PBEsol predicts that Ti3Si (P42/n) (partner: Zn(0001)) has a work of adhesion to Zn(0001) by PBEsol of 3.08 J/m² and a wetting ratio with Zn(0001) by PBEsol of 3.19.

PBEsol predicts that HfZrSi (Fmmm) (partner: Zn(0001)) has a work of adhesion to Zn(0001) by PBEsol of 2.99 J/m² and a wetting ratio with Zn(0001) by PBEsol of 3.09.